Computed values

formula & case & method & remark & segregation energy at the most stable site, relative to a substitutional site in bulk Al (negative = favorable segregation) [eV] \\
\hline
Ga segregated at the Σ7 (321)[$\bar{1}$11] symmetric tilt grain boundary in fcc Al & 1 solute atom per 1.19 nm² & PBEsol & the same calculation in r2SCAN missed its lab check & -0.21 \\